Computed values

Calculations on a W_Al center in wurtzite aluminum nitride (charge -1, spin 2, about Cs symmetry, nucleus: Al with 4 N at 1.85 to 1.91 Å, 2.92 Å from the atom with the most spin, mean of 2 alike) with DD-PBE0 on HSE06 geometries (remark: sensitive to the k-mesh; the isotropic part lacks core polarization) yield an isotropic component of the aluminum-27 hyperfine interaction of 4.49 MHz and a ²⁷Al anisotropic hyperfine constant b (A∥ = a + 2b) of 1.12 MHz.
With r²SCAN on HSE06 geometries, we obtain for Si_Al-Mg_Al in θ-alumina (charge -1, spin 1/2, on the Al site with 4 O at a mean 1.77 Å and the Al site with 6 O at a mean 1.93 Å, about C1 symmetry, nucleus: Al with 6 O at 1.86 to 2.00 Å, 3.27 Å from the atom with the most spin) (remark: this charge is never the stable one; the isotropic part lacks core polarization) an isotropic component of the aluminum-27 hyperfine interaction of 50.9 MHz and a ²⁷Al anisotropic hyperfine constant b (A∥ = a + 2b) of 2.20 MHz.